Computed values

ZnBiO$_2$I [I4mm, tetragonal] by PBEsol -> lowest q = 0 optical phonon frequency ν$_{opt}$ (minus sign if imaginary) 48.77 cm^-1, mean electronic dielectric constant ε$_∞$ 6.893, long-wavelength index of refraction (isotropic average) 2.625, birefringence Δn (n$_e$ − n$_o$) -0.344
KLuO$_2$ [P6$_3$/mmc, hexagonal] by optPBE-vdW -> lowest q = 0 optical phonon frequency ν$_{opt}$ (minus sign if imaginary) 40.19 cm^-1
BaCu$_3$O$_4$ [Cmmm, orthorhombic], +4.5% axial strain in the [001] direction by HSE06 (remark: doubtful) -> computed electronic band gap 2.64 eV
LaTi$_2$In$_3$ [P4/mmm, tetragonal] by rMS-RPBEl (remark: doubtful: it includes the strain energy of another functional's geometry) -> heat of formation -0.26 eV/atom